orthorhombic TaNbBi₂ in Pmm2, no. 25, (010) in-plane biaxial strain of -1% | r2SCAN meta-GGA | strain energy: 1.447 meV/atom | mean biaxial stress (tension positive): -1.044 GPa
wurtzite BeO in P63mc, +1.5% biaxial strain in the (11-20) plane, other dimensions held | r2SCAN meta-GGA | strain energy: 4.779 meV/atom | mean biaxial stress (tension positive): 7.901 GPa
monoclinic KInS in P2₁/m, no. 11, (001) in-plane biaxial strain of +3% | r2SCAN+SOC | strain energy: 3.959 meV/atom | mean biaxial stress (tension positive): 0.676 GPa
BiSb3STe5 in Pm, +2.4% uniaxial strain along [001] | rev-vdW-DF2 | strain energy: 1.343 meV/atom | tension-positive uniaxial stress: 0.526 GPa
rhombohedral LaAuO₂ in R-3m, no. 166, (0001) in-plane biaxial strain of +1% | r2SCAN meta-GGA | strain energy: 1.903 meV/atom | mean biaxial stress (tension positive): 1.553 GPa
tetragonal Ga₂AlN₃ in I-4m2, no. 119, -0.8% [110] uniaxial strain | LAK | strain energy: 0.613 meV/atom | tension-positive uniaxial stress: -1.685 GPa
trigonal BaMg₅P₄ in P-3m1, no. 164, +2.25% [1-100] uniaxial strain | r2SCAN meta-GGA | strain energy: 2.366 meV/atom | tension-positive uniaxial stress: 1.504 GPa
Cs2SrMg2S4 in C2/m, -1.6% biaxial strain in the (001) plane | PBEsol+D3(BJ) | strain energy: 3.187 meV/atom | mean biaxial stress (tension positive): -1.195 GPa
zincblende ZnO, (110) in-plane biaxial strain of +0.8% | vdW-DF2 | strain energy: 0.986 meV/atom | mean biaxial stress (tension positive): 1.640 GPa
Hg3ZnSe4 in R3m, +1% biaxial strain in the (11-20) plane | r2SCAN meta-GGA | strain energy: 1.389 meV/atom | mean biaxial stress (tension positive): 0.808 GPa
L12 NbRh₃, (111) in-plane biaxial strain of -1% | r2SCAN meta-GGA (remark: doubtful) | strain energy: 5.570 meV/atom
GeSiO4 in Cmmm, +3% shear strain between [001] and [100] | DFT (PBEsol) | strain energy: 5.130 meV/atom | shear stress τ: 6.347 GPa